First-principles data

[B2GP-PLYP-D3(BJ)//ωB97X-D3(BJ)] the gas-phase dissociative electron attachment e⁻ + BCl2(OSiH3) → BCl2⁻ + SiH3O (remark: not checked against measurements): minimum energy thermochemically required for the reaction at 0 K = 5.20 eV
[ωB97M-V//ωB97X-D3(BJ)] Cl⁻ production by DEA to gas-phase IrCl(CO)₃ with Ir(CO)₃ as the neutral fragment (remark: not checked against measurements): minimum energy thermochemically required for the reaction at 0 K = 0.46 eV
[ωB97M-V//ωB97X-D3(BJ)] reaction POCl₃(g) + e⁻ → PCl₃⁺(g) + O(g) + 2e⁻ (remark: not checked against measurements): minimum energy thermochemically required for the reaction at 0 K = 14.96 eV
[CCSD(T)//ωB97X-D3(BJ)] capture of a free electron by vapor-phase Mo(CO)₂(N₂) with dissociation to Mo(CO)(N₂)⁻ + CO (remark: not checked against measurements; some of this molecule's thresholds have a large triples correction; a ground state's spin is unsure): minimum energy thermochemically required for the reaction at 0 K = 1.21 eV
[r²SCAN-D4//ωB97X-D3(BJ)] the gas-phase ion-pair formation e⁻ + Co(allyl)(CO) → Co(allyl)⁻ + CO⁺ + e⁻ (remark: not checked against measurements; the double hybrid and the other functionals disagree; a ground state's spin is unsure): minimum energy thermochemically required for the reaction at 0 K = 15.38 eV
[r²SCAN-D4//ωB97X-D3(BJ)] the gas-phase ion-pair formation e⁻ + InCl2I → InCl2⁺ + I⁻ + e⁻ (remark: not checked against measurements): minimum energy thermochemically required for the reaction at 0 K = 7.79 eV
[B2GP-PLYP-D3(BJ)//ωB97X-D3(BJ)] polar dissociation of an isolated MgCl(NH₂) molecule to MgCl⁺ and NH₂⁻ by electron impact (remark: not checked against measurements): minimum energy thermochemically required for the reaction at 0 K = 10.59 eV
[PBE0-D3(BJ)//ωB97X-D3(BJ)] the gas-phase dissociative electron attachment e⁻ + GeCl3(NSi2H6) → GeCl2(NSi2H6) + Cl⁻ (remark: not checked against measurements): minimum energy thermochemically required for the reaction at 0 K = 0.32 eV